{"compound": "NbNiSi2Ta", "space_group": "Cm", "method": "HSE06", "K_0 [GPa]": 227}
{"compound": "Al2As7In6Sb", "space_group": "P3m1", "method": "PET-OMat-S (machine-learned potential)", "K_0 [GPa]": 49}
{"compound": "MnZr4", "space_group": "I4/m", "method": "MACE-MPA-0 (machine-learned potential)", "K_0 [GPa]": 94}
{"compound": "AlMo2W3", "space_group": "Cm", "method": "r2SCAN", "K_0 [GPa]": 256}